compound, space group, method, remark, result
BeIrCoB2, #129, r2SCAN meta-GGA, the magnetic order is undecided, net moment 0.06 μB per atom
Al2ZnLi2O5, #4, r2SCAN meta-GGA, -, volume 10.4 Å³ per atom